Ca₄N₂S (#63), mobile holes (h⁺) by HSE06 + SOC → Seebeck coefficient α for a doping density of 1e+18/cm³ at 600 K 689 μV K⁻¹, Seebeck coefficient α for a doping density of 1e+19/cm³ at 600 K 491 μV K⁻¹, Seebeck coefficient α for a doping density of 1e+20/cm³ at 600 K 295 μV K⁻¹, Seebeck coefficient α for a doping density of 1e+21/cm³ at 600 K 118 μV K⁻¹
cubic SrCl₂, mobile holes (h⁺) by r2SCAN + SOC → Seebeck coefficient α for a doping density of 1e+18/cm³ at 600 K 761 μV K⁻¹, Seebeck coefficient α for a doping density of 1e+19/cm³ at 600 K 563 μV K⁻¹, Seebeck coefficient α for a doping density of 1e+20/cm³ at 600 K 366 μV K⁻¹, Seebeck coefficient α for a doping density of 1e+21/cm³ at 600 K 179 μV K⁻¹
RhInSr₃O₆ (#167), conduction electrons by r2SCAN + SOC → Seebeck coefficient α for a doping density of 1e+18/cm³ at 600 K -480 μV K⁻¹, Seebeck coefficient α for a doping density of 1e+19/cm³ at 600 K -285 μV K⁻¹, Seebeck coefficient α for a doping density of 1e+20/cm³ at 600 K -114 μV K⁻¹, Seebeck coefficient α for a doping density of 1e+21/cm³ at 600 K -21 μV K⁻¹
valentinite (Sb₂O₃), conduction electrons by HSE06 + SOC → Seebeck coefficient α for a doping density of 1e+18/cm³ at 600 K -554 μV K⁻¹, Seebeck coefficient α for a doping density of 1e+19/cm³ at 600 K -359 μV K⁻¹, Seebeck coefficient α for a doping density of 1e+20/cm³ at 600 K -181 μV K⁻¹, Seebeck coefficient α for a doping density of 1e+21/cm³ at 600 K -62 μV K⁻¹
TmH₃ (#165), mobile holes (h⁺) by HSE06 → Seebeck coefficient α for a doping density of 1e+18/cm³ at 600 K 44 μV K⁻¹, Seebeck coefficient α for a doping density of 1e+19/cm³ at 600 K 166 μV K⁻¹, Seebeck coefficient α for a doping density of 1e+20/cm³ at 600 K 89 μV K⁻¹
HoLiS₂ (#166), conduction electrons by r2SCAN + SOC → Seebeck coefficient α for a doping density of 1e+18/cm³ at 600 K -606 μV K⁻¹, Seebeck coefficient α for a doping density of 1e+19/cm³ at 600 K -408 μV K⁻¹, Seebeck coefficient α for a doping density of 1e+20/cm³ at 600 K -217 μV K⁻¹, Seebeck coefficient α for a doping density of 1e+21/cm³ at 600 K -72 μV K⁻¹
TaInZn₂N₄ (#31), conduction electrons by r2SCAN + SOC → Seebeck coefficient α for a doping density of 1e+18/cm³ at 600 K -507 μV K⁻¹, Seebeck coefficient α for a doping density of 1e+19/cm³ at 600 K -311 μV K⁻¹, Seebeck coefficient α for a doping density of 1e+20/cm³ at 600 K -134 μV K⁻¹
WO₃ (#63), conduction electrons by r2SCAN + SOC → Seebeck coefficient α for a doping density of 1e+18/cm³ at 600 K -590 μV K⁻¹, Seebeck coefficient α for a doping density of 1e+19/cm³ at 600 K -396 μV K⁻¹, Seebeck coefficient α for a doping density of 1e+20/cm³ at 600 K -228 μV K⁻¹, Seebeck coefficient α for a doping density of 1e+21/cm³ at 600 K -80 μV K⁻¹
BiSb₃Te₃S₃ (#8), conduction electrons by r2SCAN + SOC (remark: The undoped crystal's own electrons and holes change the coefficient by 10 μV/K or more up to 10¹⁹ per cm³ at 600 K and up to 10¹⁹ at 900 K, and the second set's often at heavier doping and lower temperature too. Those values hang on the gap, and on giving electrons and holes the same relaxation time. r2SCAN usually makes a gap too narrow. HSE06 gives these bands a gap of 0.27 eV) → Seebeck coefficient α for a doping density of 1e+18/cm³ at 600 K -99 μV K⁻¹, Seebeck coefficient α for a doping density of 1e+19/cm³ at 600 K -195 μV K⁻¹, Seebeck coefficient α for a doping density of 1e+20/cm³ at 600 K -98 μV K⁻¹
AgInSe₂O₈ (#12), conduction electrons by HSE06 + SOC → Seebeck coefficient α for a doping density of 1e+18/cm³ at 600 K -470 μV K⁻¹, Seebeck coefficient α for a doping density of 1e+19/cm³ at 600 K -275 μV K⁻¹, Seebeck coefficient α for a doping density of 1e+20/cm³ at 600 K -108 μV K⁻¹
Zr₄MgO₉ (#12), conduction electrons by r2SCAN + SOC → Seebeck coefficient α for a doping density of 1e+18/cm³ at 600 K -654 μV K⁻¹, Seebeck coefficient α for a doping density of 1e+19/cm³ at 600 K -456 μV K⁻¹, Seebeck coefficient α for a doping density of 1e+20/cm³ at 600 K -259 μV K⁻¹, Seebeck coefficient α for a doping density of 1e+21/cm³ at 600 K -74 μV K⁻¹
MgH₂Se₂O₆ (#14), mobile holes (h⁺) by HSE06 + SOC (remark: The holes are so heavy that they may hop rather than move in bands, which the calculation assumes) → Seebeck coefficient α for a doping density of 1e+18/cm³ at 600 K 807 μV K⁻¹, Seebeck coefficient α for a doping density of 1e+19/cm³ at 600 K 609 μV K⁻¹, Seebeck coefficient α for a doping density of 1e+20/cm³ at 600 K 410 μV K⁻¹, Seebeck coefficient α for a doping density of 1e+21/cm³ at 600 K 209 μV K⁻¹
TiGeO4 (P21/c), holes by HSE06 + SOC → Seebeck coefficient α for a doping density of 1e+18/cm³ at 600 K 645 μV K⁻¹, Seebeck coefficient α for a doping density of 1e+19/cm³ at 600 K 447 μV K⁻¹, Seebeck coefficient α for a doping density of 1e+20/cm³ at 600 K 253 μV K⁻¹, Seebeck coefficient α for a doping density of 1e+21/cm³ at 600 K 92 μV K⁻¹
mazorite (Ba₃P₂O₈), conduction electrons by r2SCAN + SOC → Seebeck coefficient α for a doping density of 1e+18/cm³ at 600 K -704 μV K⁻¹, Seebeck coefficient α for a doping density of 1e+19/cm³ at 600 K -506 μV K⁻¹, Seebeck coefficient α for a doping density of 1e+20/cm³ at 600 K -309 μV K⁻¹, Seebeck coefficient α for a doping density of 1e+21/cm³ at 600 K -128 μV K⁻¹
ordered BaZr₀.₇₅Ti₀.₂₅O₃ (#107), mobile holes (h⁺) by HSE06 + SOC → Seebeck coefficient α for a doping density of 1e+18/cm³ at 600 K 803 μV K⁻¹, Seebeck coefficient α for a doping density of 1e+19/cm³ at 600 K 604 μV K⁻¹, Seebeck coefficient α for a doping density of 1e+20/cm³ at 600 K 406 μV K⁻¹, Seebeck coefficient α for a doping density of 1e+21/cm³ at 600 K 212 μV K⁻¹
SnMgSb₂ (#122), mobile holes (h⁺) by r2SCAN + SOC (remark: The undoped crystal's own electrons and holes change the coefficient by 10 μV/K or more up to 10¹⁹ per cm³ at 900 K, and the second set's often at heavier doping and lower temperature too. Those values hang on the gap, and on giving electrons and holes the same relaxation time. r2SCAN usually makes a gap too narrow. HSE06 gives these bands a gap of 0.85 eV) → Seebeck coefficient α for a doping density of 1e+18/cm³ at 600 K 523 μV K⁻¹, Seebeck coefficient α for a doping density of 1e+19/cm³ at 600 K 332 μV K⁻¹, Seebeck coefficient α for a doping density of 1e+20/cm³ at 600 K 161 μV K⁻¹, Seebeck coefficient α for a doping density of 1e+21/cm³ at 600 K 58 μV K⁻¹
CaMg5Se6 (C2/m), holes by r2SCAN + SOC → Seebeck coefficient α for a doping density of 1e+18/cm³ at 600 K 639 μV K⁻¹, Seebeck coefficient α for a doping density of 1e+19/cm³ at 600 K 441 μV K⁻¹, Seebeck coefficient α for a doping density of 1e+20/cm³ at 600 K 249 μV K⁻¹, Seebeck coefficient α for a doping density of 1e+21/cm³ at 600 K 99 μV K⁻¹
SrNaAs (#189), conduction electrons by r2SCAN + SOC → Seebeck coefficient α for a doping density of 1e+18/cm³ at 600 K -372 μV K⁻¹, Seebeck coefficient α for a doping density of 1e+19/cm³ at 600 K -193 μV K⁻¹, Seebeck coefficient α for a doping density of 1e+20/cm³ at 600 K -100 μV K⁻¹
K₃YB₂O₆ (#58), mobile holes (h⁺) by HSE06 + SOC → Seebeck coefficient α for a doping density of 1e+18/cm³ at 600 K 697 μV K⁻¹, Seebeck coefficient α for a doping density of 1e+19/cm³ at 600 K 499 μV K⁻¹, Seebeck coefficient α for a doping density of 1e+20/cm³ at 600 K 303 μV K⁻¹, Seebeck coefficient α for a doping density of 1e+21/cm³ at 600 K 123 μV K⁻¹
ordered CdTe₀.₇₅Se₀.₂₅ (#215), mobile holes (h⁺) by r2SCAN + SOC (remark: The undoped crystal's own electrons and holes change the coefficient by 10 μV/K or more up to 10¹⁸ per cm³ at 900 K, and the second set's often at heavier doping and lower temperature too. Those values hang on the gap, and on giving electrons and holes the same relaxation time. r2SCAN usually makes a gap too narrow. HSE06 gives these bands a gap of 1.17 eV) → Seebeck coefficient α for a doping density of 1e+18/cm³ at 600 K 575 μV K⁻¹, Seebeck coefficient α for a doping density of 1e+19/cm³ at 600 K 378 μV K⁻¹, Seebeck coefficient α for a doping density of 1e+20/cm³ at 600 K 192 μV K⁻¹, Seebeck coefficient α for a doping density of 1e+21/cm³ at 600 K 70 μV K⁻¹
ordered In₀.₅Al₀.₅Sb (#122), mobile holes (h⁺) by HSE06 + SOC → Seebeck coefficient α for a doping density of 1e+18/cm³ at 600 K 515 μV K⁻¹, Seebeck coefficient α for a doping density of 1e+19/cm³ at 600 K 320 μV K⁻¹, Seebeck coefficient α for a doping density of 1e+20/cm³ at 600 K 146 μV K⁻¹, Seebeck coefficient α for a doping density of 1e+21/cm³ at 600 K 52 μV K⁻¹
ZnCaSi₃O₈ (#2), mobile holes (h⁺) by HSE06 + SOC (remark: The holes are so heavy that they may hop rather than move in bands, which the calculation assumes) → Seebeck coefficient α for a doping density of 1e+18/cm³ at 600 K 778 μV K⁻¹, Seebeck coefficient α for a doping density of 1e+19/cm³ at 600 K 580 μV K⁻¹, Seebeck coefficient α for a doping density of 1e+20/cm³ at 600 K 382 μV K⁻¹, Seebeck coefficient α for a doping density of 1e+21/cm³ at 600 K 182 μV K⁻¹
ScPtBi (F-43m), holes by HSE06 + SOC → Seebeck coefficient α for a doping density of 1e+18/cm³ at 600 K 15 μV K⁻¹, Seebeck coefficient α for a doping density of 1e+19/cm³ at 600 K 71 μV K⁻¹, Seebeck coefficient α for a doping density of 1e+20/cm³ at 600 K 116 μV K⁻¹
LaY7O12 (I212121), holes by r2SCAN + SOC → Seebeck coefficient α for a doping density of 1e+18/cm³ at 600 K 728 μV K⁻¹, Seebeck coefficient α for a doping density of 1e+19/cm³ at 600 K 529 μV K⁻¹, Seebeck coefficient α for a doping density of 1e+20/cm³ at 600 K 331 μV K⁻¹, Seebeck coefficient α for a doping density of 1e+21/cm³ at 600 K 133 μV K⁻¹
BiGa2OF7 (Imm2), electrons by HSE06 + SOC → Seebeck coefficient α for a doping density of 1e+18/cm³ at 600 K -753 μV K⁻¹, Seebeck coefficient α for a doping density of 1e+19/cm³ at 600 K -555 μV K⁻¹, Seebeck coefficient α for a doping density of 1e+20/cm³ at 600 K -357 μV K⁻¹, Seebeck coefficient α for a doping density of 1e+21/cm³ at 600 K -166 μV K⁻¹
MgAg₆F₈ (#148), conduction electrons by HSE06 + SOC → Seebeck coefficient α for a doping density of 1e+18/cm³ at 600 K -496 μV K⁻¹, Seebeck coefficient α for a doping density of 1e+19/cm³ at 600 K -300 μV K⁻¹, Seebeck coefficient α for a doping density of 1e+20/cm³ at 600 K -125 μV K⁻¹
SnCaS₂ (#11), mobile holes (h⁺) by HSE06 + SOC → Seebeck coefficient α for a doping density of 1e+18/cm³ at 600 K 434 μV K⁻¹, Seebeck coefficient α for a doping density of 1e+19/cm³ at 600 K 237 μV K⁻¹, Seebeck coefficient α for a doping density of 1e+20/cm³ at 600 K 70 μV K⁻¹
BrCl (#63), mobile holes (h⁺) by HSE06 + SOC → Seebeck coefficient α for a doping density of 1e+18/cm³ at 600 K 770 μV K⁻¹, Seebeck coefficient α for a doping density of 1e+19/cm³ at 600 K 572 μV K⁻¹, Seebeck coefficient α for a doping density of 1e+20/cm³ at 600 K 376 μV K⁻¹, Seebeck coefficient α for a doping density of 1e+21/cm³ at 600 K 196 μV K⁻¹
ScCuBaTeSe₂ (#63), conduction electrons by HSE06 + SOC → Seebeck coefficient α for a doping density of 1e+18/cm³ at 600 K -543 μV K⁻¹, Seebeck coefficient α for a doping density of 1e+19/cm³ at 600 K -346 μV K⁻¹, Seebeck coefficient α for a doping density of 1e+20/cm³ at 600 K -163 μV K⁻¹, Seebeck coefficient α for a doping density of 1e+21/cm³ at 600 K -52 μV K⁻¹
PtS₂O₈ (#12), mobile holes (h⁺) by HSE06 + SOC (remark: The holes are so heavy that they may hop rather than move in bands, which the calculation assumes) → Seebeck coefficient α for a doping density of 1e+18/cm³ at 600 K 810 μV K⁻¹, Seebeck coefficient α for a doping density of 1e+19/cm³ at 600 K 612 μV K⁻¹, Seebeck coefficient α for a doping density of 1e+20/cm³ at 600 K 413 μV K⁻¹, Seebeck coefficient α for a doping density of 1e+21/cm³ at 600 K 208 μV K⁻¹
ordered Ba₀.₅Sr₀.₅TiO₃ (#123), mobile holes (h⁺) by r2SCAN + SOC → Seebeck coefficient α for a doping density of 1e+18/cm³ at 600 K 810 μV K⁻¹, Seebeck coefficient α for a doping density of 1e+19/cm³ at 600 K 612 μV K⁻¹, Seebeck coefficient α for a doping density of 1e+20/cm³ at 600 K 414 μV K⁻¹, Seebeck coefficient α for a doping density of 1e+21/cm³ at 600 K 220 μV K⁻¹
La₂S₃ (#62), conduction electrons by HSE06 + SOC → Seebeck coefficient α for a doping density of 1e+18/cm³ at 600 K -478 μV K⁻¹, Seebeck coefficient α for a doping density of 1e+19/cm³ at 600 K -282 μV K⁻¹, Seebeck coefficient α for a doping density of 1e+20/cm³ at 600 K -111 μV K⁻¹